Simulation summary

crystal; symmetry; case; theory; remark; result; expt.
AgCu8; R-3; (10-11) surface plane, film 7.6 angstroms in thickness; MS-B86bl; -; DOS near EF (about ±0.2 eV) 0.344 states/eV per atom; -
BaMgO6SrTa; F-43m; Zr_Sr center, 1/4 substitution; HSE06; -; substitutional energy -5.89 eV; -
CrInO2; R-3m; (11-20) surface plane, film 9.0 angstroms in thickness; LDA; doubtful; DOS near EF (about ±0.2 eV) 0.358 states/eV per atom; -
V5S4; I4/m; Pd substituting for V (7-fold site), 1 in 15; PBEsol; doubtful: the average over energy may be far from the value at the Fermi level itself, and can even change the other way; DOS near EF (about ±0.4 eV) 0.591 states/eV per atom; -
AsGa2In2P3; P3m1; (11-20) surface plane, film 4.0 angstroms in thickness; HISS; -; computed minimum direct band gap 2.901 eV; -
NbO4Ru; I4_1md; (110) surface plane, film 7.2 angstroms in thickness; HISS; -; net magnetization 0.17 μ_B/atom; -
EuHgPb; P6_3mc; (10-10) surface plane, film 8.6 angstroms in thickness; HSE06; -; "DOS near EF (about ±0.2 eV) 0.429 states/eV per atom; spin polarization ratio near the Fermi energy 40.39 %; largest local magnetic moment (spin contribution) 7.029 μ_B"; -
CoPt3; Pm-3m; Rh_Co center, 1/8 substitution; r2SCAN+rVV10; -; "DOS near EF (about ±0.4 eV) 0.864 states/eV per atom; spin polarization ratio near the Fermi energy -15.40 %; largest local magnetic moment (spin contribution) 2.292 μ_B"; -
Nb5Se4; I4/m; Pt substituting for Nb (12-fold site), 20% Pt; HSE06; -; DOS near EF (about ±0.4 eV) 0.405 states/eV per atom; -
Ge6Nb2V; C222; -; PET-OMat-S (machine-learned potential); -; "Hill shear modulus 88.72 GPa; E_Hill 219.4 GPa; highest Γ-point phonon frequency of the simulation cell 261.0 cm⁻¹; Poisson's ratio (Voigt–Reuss–Hill average) 0.236; longitudinal sound speed in the polycrystalline material 5.760 km/s; transverse sound velocity vt of the polycrystalline aggregate 3.384 km/s"; -
ZrTiSe4; C2/m; sheet, 2 layers; rVV10; -; energy of cleavage 0.44 J/m²; -
Nb2P3Ta; Cm; P_i (q = 0) center, supercell size: 48 atoms, reference: pure elements; PBEsol; doubtful: it relaxed to a cell whose proportions differ from the given one's by over 8%; ΔEf 2.86 eV; -
Nb3P4Ta; Cm; Zr_Ta center (site 2 of 2), 1/4 substitution; SCAN+rVV10; doubtful: the average over energy may be far from the value at the Fermi level itself, and can even change the other way; DOS near EF (about ±0.4 eV) 0.338 states/eV per atom; -
Ba2O8Zr3; C2/m; (110) surface plane, film 17.2 angstroms in thickness; PBEsol; -; electron affinity 1.44 eV; -
CoFeSn4; I422; (100) surface plane, film 9.5 angstroms in thickness; r²SCAN; -; "DOS near EF (about ±0.2 eV) 0.554 states/eV per atom; spin polarization ratio near the Fermi energy -19.67 %; largest local magnetic moment (spin contribution) 2.707 μ_B"; -
Ag5Au5Ba2; Pmmm; Va_Ag (q = 0) center (next to 3 Ag and 5 Au), periodic cell with 24 atoms; r²SCAN; -; "average outward displacement of the defect's nearest neighbors -0.002 Å; maximum host-atom displacement 0.057 Å"; -
SnGe; Pmma; (001) surface, 18.5 Å film, hydrogen-capped; rSCAN; -; DOS near EF (about ±0.2 eV) 0.041 states/eV per atom; -
Ge4NbNi3Ti4; Pm; Au_Ni center (3-fold site), 1/6 substitution; MS0; -; DOS near EF (about ±0.4 eV) 0.647 states/eV per atom; -
Au2ScZn; Fm-3m; (110) surface plane, film 9.2 angstroms in thickness; optPBE-vdW; doubtful: it includes the strain energy of another functional's geometry; surface energy per unit area 1.10 J/m²; -
Pd5Si; Cmcm; Sb substituting for Si, 1 in 6; r²SCAN; -; substitutional energy 1.24 eV; -
PtS2SnTe2; P-1; -; rev-vdW-DF2; -; average volume per atom 24.9 A^3/atom; -
Ba2LaCu3O7 (La-123); P4mm; Br_O center (site 3 of 4), 1/28 substitution; PBEsol; doubtful; substitutional energy 2.78 eV; -
IrMgNiSc; F-43m; Pt_Ir center, 1/8 substitution; r²SCAN; -; substitutional energy -0.70 eV; -
MgB4 (magnesium tetraboride); Pnma; -; PBEsol; -; ΔHf -0.14 eV/atom; formation enthalpy = -0.2179 eV/atom (298 K)